First-principles data

r2SCAN run on Sr7RhRu8F48 (space group P1) finished: theoretical band gap = 0.53 eV
r2SCANh run on Al1 As1 Cu2 Mg28 O32 (space group #65), spin-unpolarized finished: theoretical band gap = 2.11 eV